Computed values

With r2SCAN, we obtain for Pt3Ni5 (space group P4/mmm, no. 123) a DOS at the Fermi level of 1.10 per eV per atom.

Calculations on iron platinum (FePt) (space group I4_1/amd, no. 141) with r2SCAN yield a DOS at the Fermi level of 0.74 per eV per atom.